Calculated properties

| Compound | System | Theory | Remark | ΔE of reaction with adsorbates at infinite separation [eV] |
|---|---|---|---|---|
| surface reaction HCl_ad → Cl_ad + H_ad on Mo(110) in the presence of 5.3 preadsorbed C per nm² | cell cross-section 1.12 nm^2 | rev-vdW-DF2 | not checked against measurements; an adsorbed state may be short-lived; the surface itself rearranges; the layer rearranges into a lower form than its reference; the layer has a lower arrangement that the search missed | -2.54 |
| *Ta(CH3)2Cl → *Ta(CH3)Cl + *CH3 on the Al-terminated (110) facet of Al3Ta | - | r2SCAN+rVV10//rev-vdW-DF2 | this method puts whole depositions too far uphill | 0.26 |
| reaction CoO(Cp)* → Co(Cp)* + O* on Co(0001) | - | r2SCAN+rVV10//rev-vdW-DF2 | this method puts whole depositions too far uphill | 0.08 |
| the reaction Al(CH3)Cl2* → Al(CH3)Cl* + Cl* on Al-terminated Al3Ti(110) | - | rev-vdW-DF2 | this method puts whole depositions too far uphill | 0.22 |